Simulation summary

| Compound | Space group | System | Method | Remark | Result |
|---|---|---|---|---|---|
| Ni₂Ga₂Al | P-3m1, #164 | - | DFT-HSE06 | - | calculated band gap 0.0 eV |
| PdNiZnIn(110) surface | F-43m, #216 | 6.5 Å slab | DFT-PBEsol | - | calculated band gap 0.0 eV |
| Ga₆PAs₅ | P31m, #157 | sulfur at the arsenic position (site 2 of 2), 1 out of 15 | DFT-HSE06 | doubtful: it includes the strain energy of another functional's geometry | substitution energy 0.9 eV |
| Y₆IrO₁₂ | R-3, #148 | neutral oxygen vacancy (next to 4 Y), 38-atom supercell | DFT-HSE06 | - | mean outward shift of the defect site's first shell of neighbours 0.223 Å; largest shift of a host atom 0.343 Å |
| NiV₂O₆(001) surface | C2/c, #15 | 10.6 Å slab | DFT-HSE06 | - | electron affinity 5.3 eV |
| MnAg3S4 | I-42m | (100) surface, 8.4 Å film | DFT-HSE06 | - | net magnetic moment 0.2 μB per atom |
| La2NiAgZn | P21/m | Li substituting for Ag, 12.5% Li | DFT-r2SCAN | - | lattice constant a 7.331 Å; lattice constant b 4.570 Å; lattice constant c 7.623 Å; mean distance from the doped site to its 3 nearest neighbours 2.702 Å; change in volume per atom 0.220 % |
| WRuNi₂(100) surface | I-4m2, #119 | 3.7 Å slab | DFT-PBEsol | - | surface energy 3.1 J/m² |
| AlB2-type TaB2 | P6/mmm | Ca substituting for Ta, 1 in 24 | DFT-PBEsol | - | substitution energy 0.4 eV |
| Sr₂Zn₄InAl₃ | C222, #21 | - | vdW-DF-cx | - | density of states within about 0.4 eV of the Fermi level 0.375 states/eV per atom |
| Ti₂SnN | R3m, #160 | - | MS-B86bl | - | density of states within about 0.2 eV of the Fermi level 0.577 states/eV per atom; mean Fermi velocity 3.882 10⁵ m/s |
| Mn2ZrWO8 | Cmmm | (100) surface, 9.7 Å film | r2SCAN+rVV10 | not the ground state | work function 5.8 eV |